Computed values

Formula, Symmetry, System, Theory, Result
In3GaTe2Se2, #156, +2% biaxial strain in the (0001) plane, PBE+D3(BJ), energy difference ΔE with respect to the unstrained lattice 4.557 meV per atom; mean in-plane stress σ_∥ (positive = tensile) 1.216 GPa
ordered In0.5Al0.5Te, #166, -1.2% uniaxial strain along [11-20], PET-MAD-S 1.6 (machine-learned potential), energy difference ΔE with respect to the unstrained lattice 0.764 meV per atom; uniaxial stress (tension positive) -0.699 GPa
Zn4GeSi3N8, #81, +1.6% biaxial strain in the (110) plane, r2SCAN meta-GGA, energy difference ΔE with respect to the unstrained lattice 7.056 meV per atom; mean in-plane stress σ_∥ (positive = tensile) 6.768 GPa
Ta3CN2, #44, +2% biaxial strain in the (001) plane, MACE-MPA-0 (machine-learned potential), energy difference ΔE with respect to the unstrained lattice 10.79 meV per atom; mean in-plane stress σ_∥ (positive = tensile) 7.366 GPa